{"formula": "tetragonal Cs₂NiBr₅ (cesium nickel bromide)", "sg": "P4/mmm", "xc": "HSE06", "net magnetization [Bohr magnetons per atom]": 0.00}
{"formula": "Co4N", "sg": "Pm-3m", "case": "-1% uniaxial strain along [001]", "xc": "SCAN", "net magnetization [Bohr magnetons per atom]": 1.32}
{"formula": "cubic Ce₃GeN", "sg": "Pm-3m", "xc": "r²SCAN", "net magnetization [Bohr magnetons per atom]": 0.56}
{"formula": "rhombohedral Cr₂GaN (chromium gallium nitride)", "sg": "R3m", "case": "FM spin arrangement", "xc": "vdW-DF-C09", "net magnetization [Bohr magnetons per atom]": 0.10}
{"formula": "rhombohedral VPbO₂ (vanadium lead oxide)", "sg": "R-3m", "case": "↑↑ spin arrangement", "xc": "PBEsol", "net magnetization [Bohr magnetons per atom]": 0.43}
{"formula": "tetragonal intermetallic FeIrPt₆", "sg": "I4/mmm", "xc": "rMS-RPBEl", "net magnetization [Bohr magnetons per atom]": 0.58}
{"formula": "orthorhombic intermetallic Ni₄In", "sg": "Imma", "xc": "HSE06", "net magnetization [Bohr magnetons per atom]": 0.54}
{"formula": "tetragonal YCu₂O₄ (yttrium copper oxide)", "sg": "I4₁/a", "case": "+3% equibiaxial strain in (001), other strain components zero", "xc": "PBEsol", "net magnetization [Bohr magnetons per atom]": 0.12}